Compound & Symmetry & System & Functional & Remark & Result \\
\hline
Pb₃C₂Ge & #156 & - & PET-MAD-S 1.6 (machine-learned potential) & - & V/N 23.0 Å³ per atom \\
TiNiSi-type MnCoSi (100) & - & t_film = 11.4 Å & PBE & - & electronic density of states near the Fermi level (within about 0.2 eV) 0.580 states/eV per atom; spin polarisation near the Fermi level -15.75 %; maximum local spin moment 3.366 μB \\
intermetallic MnFeNi₂ (100) & #119 & t_film = 5.2 Å & PBEsol & not the ground state & mean NN distance 2.420 Å; slab thickness d between the centres of the outermost atoms 3.651 Å; smallest interatomic separation 2.377 Å \\
ordered Mg₀.₅Cd₀.₅S₀.₅Te₀.₅ & #25 & - & r2SCAN+rVV10 & - & conduction-band effective mass 0.20 m_e \\